Calculations on hole transport in orthorhombic ordered Hg₀.₅Cd₀.₅Se [Pmn2₁] with r2SCAN with spin–orbit coupling (remark: The undoped crystal's own electrons and holes change the coefficient by 10 μV/K or more up to 10¹⁸ per cm³ at 300 K, up to 10¹⁹ at 600 K and up to 10²⁰ at 900 K, and the second set's often at heavier doping and lower temperature too. Those values, of which some even have their sign reversed, hang on the gap, and on giving electrons and holes the same relaxation time. r2SCAN usually makes a gap too narrow. HSE06 gives these bands a gap of 0.56 eV) yield a Seebeck coefficient S at T = 600 K and doping concentration 1e+18 cm⁻³ of -106 μV/K, a Seebeck coefficient S at T = 600 K and doping concentration 1e+19 cm⁻³ of 169 μV/K, a Seebeck coefficient S at T = 600 K and doping concentration 1e+20 cm⁻³ of 210 μV/K and a Seebeck coefficient S at T = 600 K and doping concentration 1e+21 cm⁻³ of 89 μV/K.
Calculations on tetragonal AgAuGa₂S₄ [I4̄] with DFT-r2SCAN (remark: has imaginary modes) yield a largest imaginary phonon frequency of -26 cm⁻¹, a maximum phonon wavenumber of 387 cm⁻¹ and a highest longitudinal-optic mode frequency at the Brillouin zone centre of 387 cm⁻¹.